With HSE06, we obtain for CsCl-type PdIn (r²SCAN geometry) a Fermi velocity averaged over the Fermi surface of 13.7 ×10⁵ m/s.
Calculations on a Pt-on-Al antisite defect in Pt2Al3 (space group P-3m1) (site symmetry -3m., multiplicity 1) with RPBE + dilute-defect thermodynamics (remark: not checked against measurements) yield an E_f^eff (300 °C, stoichiometric) of 2.64 eV, an effective formation energy at 300 °C with 0.2 at.% excess Al of 4.25 eV and an effective formation energy at 300 °C with 0.2 at.% excess Pt of 0.35 eV.
Calculations on the reaction [C6H6N]* + Ru(EtCp)2 → EtCp* + [C6H6N]Ru(EtCp)* (Ru(EtCp)2 = bis(ethylcyclopentadienyl)ruthenium) at a full inhibitor layer of aniline (bound by aniline + OH* → C6H6N* + H2O; 2.3 per nm²) on hydroxylated m-ZrO2(-111), bridging OH coverage 4.5 nm⁻² (surface cell area 1.33 nm²) with optB88-vdW//r2SCAN+rVV10 (remark: not checked against measurements) yield a ΔE, separated reactants → adsorbed products of 0.61 eV.
With LAK on r2SCAN geometries, we obtain for an O atom (bonded to 2 In and 1 Zn; 3.17 Å from the defect) at interstitial H (charge -1; as H on metal; nearest metals In at 1.8 Å, In at 2.1 Å, Ga at 2.9 Å, In at 3.6 Å and In at 3.7 Å) in amorphous multicomponent oxide with In, Ga and Zn cations in a mole ratio of 10:1:1 (remark: such values missed their lab check; a learned potential made the glass; usually not the lowest form at this charge) a ¹⁷O quadrupole coupling C_Q (eQV_zz/h) of 4.00 MHz.
Calculations on an O atom (bonded to 1 In, 1 Ga and 1 Zn; 3.60 Å from the defect) at an O vacancy (charge 0; the missing O was bonded to 1 Ga and 2 Zn; nearest metals Zn at 1.5 Å, Ga at 1.6 Å, Zn at 1.8 Å, Zn at 3.4 Å and In at 3.6 Å) in amorphous multicomponent oxide with In, Ga and Zn cations in a mole ratio of 1:1:4 with HSE06 on r2SCAN geometries (remark: such values missed their lab check; a learned potential made the glass) yield a ¹⁷O quadrupole coupling C_Q (eQV_zz/h) of 5.33 MHz.
With r2SCAN-D4//PBE0-D3(BJ), we obtain for the gas-phase reaction SiCl3(NEtMe) → SiHCl3 + MeN=CHMe (remark: not checked against measurements) a ΔH_rxn at 298 K of 145.9 kJ mol⁻¹.
With rev-vdW-DF2, we obtain for CH3C(CH3)CH3(a) → CH3C(CH2)CH3(a) + H(a) on the Ru(10-15) facet a TS C···H distance (bond cleavage) of 1.46 Å, an imaginary frequency of the transition state (magnitude, rigid slab) of 646 cm-1, a net atomic Bader charges summed over the adsorbate in the transition state of -0.13 e and a ΔZPE‡ (forward) of -0.09 eV.
Calculations on an O atom (bonded to 3 In; to 4 In without the defect; 2.37 Å from the defect) at an O vacancy holding two H (charge +2; as one H on metal and a hydroxyl; the missing O was bonded to 3 In and 1 Ga; nearest metals Ga at 1.9 Å, In at 2.3 Å, In at 2.4 Å, In at 2.6 Å and In at 3.5 Å) in low-density amorphous structure of InGaZnO4 at 5.53 grams per cubic centimetre with LAK on r2SCAN geometries (remark: such values missed their lab check; a learned potential made the glass; includes a lasting rearrangement of the glass; the sign means little, as η is near 1) yield a ¹⁷O quadrupole coupling C_Q (eQV_zz/h) of 4.49 MHz.